| Crystal | Symmetry | Functional | Optical dielectric constant | Refractive index | n_max − n_min | Below-gap reflectance | Electronic part of the polarisability (α_el) [Å³ per formula unit] |
|---|---|---|---|---|---|---|---|
| La₂MgCrO₆ | C2/m, monoclinic | HSE06 | 4.81 | 2.19 | 0.135 | 0.140 | 15.7 |